Computed values

We ran GGA-PBEsol on the band of the rock of CH3 bonded to N (the higher in wavenumber of 2 such; one mode per cell) at the reacting site after the step SiMe3(NMe2) → SiMe3* + NMe2* on pristine InP(110) (1.5 nm² supercell) (remark: not checked against measurements; the product may have lower forms) and found that its absolute IR intensity A per cell (E-field perpendicular to the surface) is 1.2 km/mol.
We ran ωB97M-V//ωB97X-D3(BJ) on the gas-phase ligand exchange AlH(CH3CH(CH3)O)(CH3) + SiH4 → AlH2(CH3CH(CH3)O) + SiH3CH3 (remark: not checked against measurements) and found that its ΔH_r(T = 298 K) is 6.7 kJ/mol, its reaction free energy ΔG at 100 °C and 1 bar is 2.5 kJ/mol, its reaction free energy ΔG at 200 °C and 1 bar is 0.6 kJ/mol, its reaction free energy ΔG at 300 °C and 1 bar is -1.5 kJ/mol and its reaction free energy ΔG at 400 °C and 1 bar is -3.7 kJ/mol.
We ran r2SCAN+rVV10 with HSE06 band edges on interstitial Ru in Ge4SeS3 (space group P-1) (an ordered alloy, in the growth that favours it most, with chemical potentials relative to the elements of -1.02 eV for Ru) (remark: a lower state may be missing; not checked against measurements) and found that its E_f(q = +3, E_F = E_VBM) is 1.38 eV, its E_f(q = +2, E_F = E_VBM) is 0.94 eV, its E_f(q = +1, E_F = E_VBM) is 1.53 eV, its E_f(q = 0, E_F = E_VBM) is 2.29 eV, its E_f(q = -1, E_F = E_VBM) is 3.11 eV and its E_f(q = -2, E_F = E_VBM) is 4.05 eV.
When C on P's site in InAl3P4 (space group P-43m) (an ordered alloy, with the pure elements as reservoirs) is calculated with HSE06 (remark: not checked against measurements), the defect formation enthalpy with the Fermi energy at midgap is 2.48 eV, the ground-state defect charge for E_F − E_V = E_g/2 is -1 e and the E_f(q = -1, E_F = E_VBM) is 3.68 eV.
We ran r²SCAN on an O vacancy near the interface of amorphous ZrO2 on amorphous SiO2 (2.7 Å into the amorphous SiO2 from interface 2, at a site bonded to 2 Si) (remark: one site in one model; not converged with the cell's size; the same calculation in HSE06 missed its lab check) and found that its U_eff (q = +1) is -1.02 eV.
When a Si vacancy plus 2 H atoms near the interface of Si₂N₂O on an Si(001) substrate (3.5 Å from interface 1 on the Si side) is calculated with HSE06 (remark: one site in one model; a broken-symmetry spin state; this method missed its lab check), the Fermi contact coupling of 29Si at the atom carrying the most spin, charge state +1 is -250.6 MHz.
When an O atom (bonded to 2 In and 1 Ga; 2.24 Å from the defect) at an O vacancy (charge +2; the missing O was bonded to 1 In and 2 Ga; nearest metals Ga at 1.9 Å, In at 2.0 Å, Ga at 2.2 Å, In at 2.9 Å and Ga at 3.6 Å) in amorphous InGaZnO_x (In/Ga/Zn molar ratio 2/3/1) is calculated with r²SCAN (remark: not checked against measurements; a learned potential made the glass; includes a lasting rearrangement of the glass; without the cell's charged background, about 0.2 eV higher per unit of positive charge; with the core hole its sign may differ), the O 1s binding energy shift in the initial-state approximation, relative to the O mean in the pristine film is -0.09 eV and the change in the atom's initial-state O 1s binding energy on introducing the defect is 0.73 eV.
When CH₃CH₂CH₂ adsorbed on Al/Cu-terminated η2-CuAl (001) (b < c < a axis convention) is calculated with rev-vdW-DF2, the minimum bond length from adsorbed-species carbon to surface aluminum is 2.01 angstrom and the longest carbon-carbon bond length in the adsorbate is 1.53 angstrom.
When ZnO (P63mc) with P on 2.78% of the Zn sites (1.2×10²¹ cm⁻³) (periodic array of neutral dopants, at the undoped r2SCAN lattice, site symmetry m, no spin-orbit coupling) is calculated with TASK on r2SCAN geometries (remark: not checked against measurements; another form is close in energy, and other methods may prefer it), the Fermi energy referenced to the CBM (RBA, dopant-free host, same electron density) is 1.139 eV and the Fermi-level DOS of the undoped crystal in the rigid-band approximation (RBA) at the same electron density n is 2e+21 per eV per cm³.
We ran ωB97X-D3(BJ) on the transition structure for formation of RuH₂(CO)₃ and SiH₃Cl via gas-phase ligand exchange of RuHCl(CO)₃ with SiH₄ (on the singlet surface) and found that its bond-breaking Ru···Cl distance is 2.48 angstrom, its breaking-bond Ru-Cl MBO is 0.49, its bond-breaking Si···H distance is 1.85 angstrom, its breaking-bond Si-H MBO is 0.32, its forming Ru–H bond length is 1.66 angstrom and its Mayer's bond order for the nascent ruthenium-hydrogen bond is 0.55.
We ran transition-state theory on RPBE with r2SCAN+rVV10's prefactor on a lone Ni adatom on stepped Ir(111) at the B step (triangular microfacet) (remark: the same calculation in r2SCAN+rVV10 missed its lab check on barriers) and found that its terrace diffusion hop rate per path at 25 °C is 1.4e+09 s⁻¹, its terrace diffusion hop rate per path at 100 °C is 6.5e+09 s⁻¹, its terrace diffusion hop rate per path at 250 °C is 3.7e+10 s⁻¹ and its terrace diffusion hop rate per path at 400 °C is 9.7e+10 s⁻¹.
We ran r²SCAN on an O atom (bonded to 2 In, 1 Ga and 1 Zn; 2.54 Å from the defect) at an O vacancy with one H 2.2 Å away (charge -1; as H on metal; the missing O was bonded to 2 In and 1 Zn; the metals nearest to the vacant site are In at 1.6 Å, Zn at 1.7 Å, In at 2.4 Å, Ga at 3.3 Å and In at 3.5 Å) in amorphous InGaZnO_x (In/Ga/Zn molar ratio 3/1/1) (remark: not checked against measurements; a learned potential made the glass; it may ionize in a larger cell; metals trap two of the electrons, and in HSE06 such forms are almost never as stable as charge +1; without the cell's charged background, about 0.2 eV higher per unit of positive charge; with the core hole its sign may differ) and found that its O 1s binding energy shift in the initial-state approximation, relative to the O mean in the pristine film is 0.09 eV and its change in the atom's initial-state O 1s binding energy on introducing the defect is -0.21 eV.
We ran GGA-PBEsol on randomly distributed substitutional N on Ni sites in Al3 Ni2 (space group P3̄m1) (6.0 defects per 100 lattice sites, i.e. 15% of the Ni sublattice) (remark: many defects may have changed form on relaxing) and found that its Fermi-level DOS per atom is 0.28 states/(eV atom).
When Zn on Y's site in cubic Y2O3 (space group Ia-3) (on the Y site with 6 O neighbours at a mean 2.28 Å, net spin 1 μB at charge -2 and 0 μB at charge -3) is calculated with DD-r2SCAN + one-dimensional multiphonon theory with HSE06 coupling (remark: it has rearranged away from the named sites; one charge is never the lowest (negative U); such values missed their lab check badly, and real capture can be far faster), the electron capture cross section by direct multiphonon emission at 300 K for the defect in charge state -2 is 1.7e-18 cm².
When the reaction Ru(cymene)(chd)* → Ru(cyclo[C(CH(CH2)(CH3))CHCHC(CH3)CHCH])(chd)* + H* on Ru(10-15) precovered with 0.6 cymene per nm² (1.69 nm² cell, chd: 1,3-cyclohexadiene, cymene: p-cymene) is calculated with optB88-vdW//rev-vdW-DF2 (remark: the same calculation in rev-vdW-DF2 missed its lab check on clean surfaces' barriers; the search may have missed a lower arrangement of the layer), the apparent activation energy relative to the gas-phase reactant is -4.35 eV and the change in apparent activation energy relative to the clean surface, both measured from the gas phase is 0.36 eV.
When Mo Σ5 (001) twist GB (bcc) with Au (one impurity atom per 0.99 nm²) is calculated with RPBE (remark: only its sign in r2SCAN was checked against measurements), the effect of solute on work of separation, per solute atom, Rice-Wang (positive = cohesion-enhancing, negative = embrittling), ground-state solute site on either fracture surface is -1.44 eV.
We ran r2SCAN+rVV10//rev-vdW-DF2 on the reaction Si2H6* + Cl* → SiH3SiH2* + HCl* on Rh(211) precovered with 5.6 Cl per nm² (1.07 nm² cell) (remark: not checked against measurements; an adsorbed state may be short-lived; only a state on top of the layer, and a chemisorbed one may have been missed; it may split as it lands; a bond is so stretched that an adsorbate may be little more than its pieces; the slab's lower magnetic state isn't used) and found that its energy change of the surface reaction, each species adsorbed on its own is -1.86 eV.
When Ti_Hf-Si_Hf in monoclinic hafnium(IV) oxide (charge +1, spin 1/2, about C1 symmetry, nucleus: Hf with 7 O at 2.05 to 2.23 Å, 3.71 Å from the atom with the most spin) is calculated with PBEsol on HSE06 geometries (remark: a lower, rearranged state exists; the isotropic part lacks core polarization), the Hf-177 isotropic HFCC is -7.61 MHz and the dipolar ¹⁷⁷Hf hyperfine coupling constant T (A∥ = a_iso + 2T) is 0.34 MHz.
When Teᵢ in zincblende cadmium(II) telluride (space group F4̄3m) (total magnetic moment 0 μB for q = +2 and 1 μB for q = +1) is calculated with HSE06 (remark: the same atoms are lower as another defect; one vibration describes it poorly; from an extrapolated curve; such barriers missed their lab check, and real ones can be far lower), the classical barrier for electron capture at charge state +2 (configuration-coordinate diagram) is 0.00 eV, the ΔE_b for e⁻ capture (Marcus), initial charge state +2 is 0.03 eV and the Marcus activation energy for hole capture by the defect in charge state +1 is 0.21 eV.
When an ordered monolayer of the alcohol C4H10O (R-OH → RO* + H*, R = butyl, H* on a surface anion) on bare tetragonal SrTiO3(001), TiO2-ended is calculated with optB88-vdW on rev-vdW-DF2 geometries (remark: this kind of calculation missed its lab check; at one density or more, protons moved, so the layer isn't quite the equation's product), the grafting density σ with the lower energy per molecule (tested at 3.3 and 4.95) is 3.30 molecules/nm².
When the reaction CH3* + H* → CH4(g) (recombinative desorption) at neighbouring atoms of two dimers in one row (Ge-CH3 and Sn-H) on otherwise H-covered Ge(001)-2×1 (2.56 nm² cell) is calculated with r2SCAN+rVV10 (remark: not checked against measurements), the net reaction energy to the desorbed, separated products is 0.87 eV, the surface reaction energy excluding product desorption is 0.71 eV and the ΔE_des of the gaseous product is 0.16 eV.
We ran rev-vdW-DF2//r2SCAN+rVV10 on the etch step *NiBr + *Br → NiBr2(g) (the Ni is an adatom, and takes Br from the terrace) on Ni(111) with 4.8 Br per nm² on its terrace (0.83 nm² cell) (remark: not checked against measurements; another form of the site takes a further ligand with no barrier) and found that its activation energy is 0.03 eV and its reverse activation barrier relative to the adsorbed products is 0.58 eV.
We ran PW6B95-D3(BJ) on a saddle from the learned potential OrbMol-v2 on the gas-phase protolysis TiCpCl3 + N2H4 → Ti(NH2NH)CpCl2 + HCl (remark: not checked against measurements; DFT didn't confirm this saddle) and found that its E_el(TS) − E_el(separated reactants) for singlet step 2 of 2 is -5.3 kJ/mol.
When outward migration of atomic sulfur at the silicon-terminated (021) surface of ZrSi₂ (axes c < a < b, 1.6 S atoms/nm², from its most stable site 2.58 to 5.16 Å deep to that up to 2.58 Å deep) is calculated with RPBE on rescaled rev-vdW-DF2 geometries (remark: not checked against measurements; metastable, as a structure with a displaced host atom lies over 1 eV lower; a lower route may have been missed; the saddle leads to a state with a displaced host atom; not the effective barrier, as the route passes a lower minimum that would trap the atom), the transition-state energy relative to the initial state, excluding zero-point energy is 0.08 eV.